Computed values

Q: What does HSE06 on r2SCAN+rVV10 geometries give for an Mg_Zn + V_O complex at the (21-30)-plane 180° domain wall in wurtzite ZnO (IDB*-type boundary kinked every 2½ cells, advancing by displacement of its kinks, defect in the 0 charge state occupying (0.333, 0.667, 0) and (-0.333, 0.333, 0) of the non-polar parent structure's cell, 89 Å² of wall per defect) (remark: not checked against measurements)?
A: The binding energy of the defect to the domain wall, positive for attraction is 0.154 eV and the defect energy offset between the two domains, magnitude is 0.000 eV.

Q: What does LDA on r2SCAN+rVV10 geometries give for scandium substituting for gallium at the 180-degree domain wall on (11-20) in wurtzite GaN (defect in the 0 charge state, armchair inversion domain wall, 1 defect/114 Å² of wall) (remark: not checked against measurements)?
A: The binding energy of the defect to the domain wall, positive for attraction is 0.141 eV and the defect energy offset between the two domains, magnitude is 0.000 eV.

Task: estimate the r2SCAN on r2SCAN+rVV10 geometries result for V_O at the 180° (010) domain wall in orthorhombic Pca2_1 HfO<sub>2</sub> (with the tetragonal pattern reversed and the polar layers in register, which is locally Pbca, at -2% biaxial strain across the polar axis, charge +2, defect at (0.25, 0.75, 0.25) of the non-polar parent's cell, 3-fold O site, one defect per 52 Å² of wall) (remark: not checked against measurements; uncorrected for its images' field, which can attract the wall).
Answer: binding energy of the defect to the domain wall, positive for attraction -0.004 eV and defect energy offset between the two domains, magnitude 0.000 eV

Q: What does r2SCAN on r2SCAN+rVV10 geometries give for Si in place of Hf at the 180° domain wall on (010) in polar orthorhombic (Pca21) Hf0.5Zr0.5O2 (with the tetragonal pattern reversed and the polar layers in register, which is locally Pbca, cations ordered in planes that alternate along c, at +1% biaxial strain across the polar axis, charge 0, defect at (0, 0, 0) of the non-polar parent's cell, one defect per 53 Å² of wall) (remark: not checked against measurements)?
A: The binding energy of the defect to the domain wall, positive for attraction is -0.035 eV and the defect energy offset between the two domains, magnitude is 0.001 eV.